Computed values

- As3CuSn2 (Cc, no. 9), [100], [010] shear strain component = +3%: SOGGA11 energy relative to the unstrained cell 1.817 meV/atom, shear stress 0.738 GPa
- Nb2C (P-3m1), +2.25% biaxial strain in the (10-10) plane: MACE-MPA-0 (machine-learned potential) energy relative to the unstrained cell 8.488 meV/atom, mean in-plane stress, positive in tension 3.024 GPa
- Mg2Ge2P3As (Pm), -2% uniaxial strain along [001]: r2SCAN0 energy relative to the unstrained cell 2.467 meV/atom, uniaxial stress, positive in tension -1.761 GPa
- Ag2S3SeSnSr (P1, no. 1), under uniaxial strain of +1.5% in the [010] direction, other dimensions fixed: optPBE-vdW (remark: doubtful: a control may not isolate what it is meant to, or may not be quite as described) energy relative to the unstrained cell 0.666 meV/atom, uniaxial stress, positive in tension 0.642 GPa
- Cu4MgTa (F-43m, no. 216), biaxially strained by +1.5% in the (001) plane: EAM (force field) energy relative to the unstrained cell 2.109 meV/atom, mean in-plane stress, positive in tension 1.526 GPa
- Ag2HfS2Se (C2/m, no. 12), uniaxially strained by +2% along [010]: PET-OMat-S (machine-learned potential) energy relative to the unstrained cell 1.662 meV/atom, uniaxial stress, positive in tension 1.114 GPa
- SeTe2 (P63mc, no. 186), uniaxially strained by +3% along [0001]: r2SCAN+D3(BJ) energy relative to the unstrained cell 1.992 meV/atom, uniaxial stress, positive in tension 0.710 GPa
- CaC2 (I4/mmm), +3% biaxial strain in the (001) plane: SevenNet-0+D3(BJ) (machine-learned potential) energy relative to the unstrained cell 10.70 meV/atom, mean in-plane stress, positive in tension 3.431 GPa
- zinc blende CdS (F-43m, no. 216), uniaxially strained by +2% along [110]: PET-OMat-S (machine-learned potential) energy relative to the unstrained cell 1.672 meV/atom, uniaxial stress, positive in tension 0.997 GPa
- I6PbPd (R-3m, no. 166), biaxially strained by +0.75% in the (0001) plane: PBEsol energy relative to the unstrained cell 0.299 meV/atom, mean in-plane stress, positive in tension 0.149 GPa
- AgCu3V6 (Amm2, no. 38), biaxially strained by +2% in the (100) plane: SevenNet-0 (machine-learned potential) (remark: doubtful: it relaxed to a cell whose proportions differ from the given one's by over 8%) energy relative to the unstrained cell 6.882 meV/atom, mean in-plane stress, positive in tension 3.832 GPa
- HfW4Si3C8 (P3m1), -1.5% biaxial strain in the (0001) plane: SevenNet-0 (machine-learned potential) energy relative to the unstrained cell 1.174 meV/atom, mean in-plane stress, positive in tension -1.341 GPa
- Al2Cu4Ni (R-3m, no. 166), uniaxially strained by +0.8% along [11-20]: EAM (force field) energy relative to the unstrained cell 0.123 meV/atom, uniaxial stress, positive in tension 0.362 GPa
- CuN2Na5 (I4/mmm, no. 139), uniaxially strained by +1% along [001]: MACE-MPA-0 (machine-learned potential) energy relative to the unstrained cell 0.616 meV/atom, uniaxial stress, positive in tension 0.821 GPa
- CLa2NNi4Sb2 (C2/m, no. 12), under uniaxial strain of +1.5% in the [010] direction, other dimensions fixed: PET-OMAD-S (machine-learned potential) energy relative to the unstrained cell 2.251 meV/atom, uniaxial stress, positive in tension 2.944 GPa
- Cu2TaW3 (Cmmm, no. 65), uniaxially strained by -3% along [010]: EAM (force field) (remark: doubtful: it relaxed to a cell whose proportions differ from the given one's by over 8%) energy relative to the unstrained cell 11.26 meV/atom, uniaxial stress, positive in tension -7.766 GPa